At the r²SCAN+rVV10 level, a freestanding (001)-oriented tetragonal Hf0.5Zr0.5O2 (P42/nmc) thin film with a thickness of 4 cation layers (indexed on a 3.6 × 3.6 × 5.2 Å cell, Hf and Zr in alternate planes, with 2 × (O replaced by 2 F) on each face per 26 Å² cell) (remark: not checked against measurements; the film left that phase as it relaxed, and what it became depends on the search) shows a mean QTAIM charge of the cations in cation plane 1 from the surface (top and bottom averaged) of 2.79 e and a mean QTAIM charge of the cations in cation plane 2 from the surface (top and bottom averaged) of 2.68 e. According to r²SCAN+rVV10, a freestanding ZrO2 membrane with (111) faces and 5 cation layers, derived from the monoclinic P21/c polymorph (with 4 HF taken up on each face per 49 Å² cell) (remark: not checked against measurements) has a mean QTAIM charge of the cations in cation plane 1 from the surface (top and bottom averaged) of 2.72 e, a mean QTAIM charge of the cations in cation plane 2 from the surface (top and bottom averaged) of 2.67 e and a mean QTAIM charge of the cations in cation plane 3 from the surface (top and bottom averaged) of 2.67 e. According to r²SCAN+rVV10, a substrate-free HfO2 film with a thickness of 5 cation layers, cut parallel to the (111) plane of the polar Pca21 crystal (polar axis c, at +1.5% biaxial strain, bare) (remark: not checked against measurements) has an average Bader charge on the cations of cation plane 1, counting from the surface with positive polarization charge of 2.63 e, an average Bader charge on the cations of cation plane 2, counting from the surface with positive polarization charge of 2.67 e, an average Bader charge on the cations of cation plane 3, counting from the surface with positive polarization charge of 2.67 e, an average Bader charge on the cations of cation plane 4, counting from the surface with positive polarization charge of 2.67 e and an average Bader charge on the cations of cation plane 5, counting from the surface with positive polarization charge of 2.64 e. According to r²SCAN+rVV10, a free-standing brookite TiO2(100) slab with 6 cation layers (indexed on a 9.2 × 5.4 × 5.1 Å cell, in-plane lattice relaxed, with areas as cut, bare) (remark: not checked against measurements) has a mean QTAIM charge of the cations in cation plane 1 from the surface (top and bottom averaged) of 2.25 e, a mean QTAIM charge of the cations in cation plane 2 from the surface (top and bottom averaged) of 2.35 e and a mean QTAIM charge of the cations in cation plane 3 from the surface (top and bottom averaged) of 2.35 e.